Simulation summary

According to r²SCAN+rVV10, a free-standing (101) film of 6 cation layers cut from tetragonal (P42/nmc) Hf0.5Zr0.5O2 (indexed on a 3.6 × 3.6 × 5.2 Å cell, Hf and Zr in alternate planes, bare, doped with 1 Ca for Hf and 1 O vacancy per 45 Å² cell, dopants in the second cation layer) (remark: not checked against measurements; the doped film is only metastable) has a site-averaged calcium effective coordination number of 7.8, a mean Ca–ligand bond length of 2.387 Å, an average Bader charge on the calcium atoms of 1.60 e, a minimum distance r_min from Ca to the O vacancy site of 4.02 Å and an average change in host bond vectors far from the dopant sites of 0.03 Å.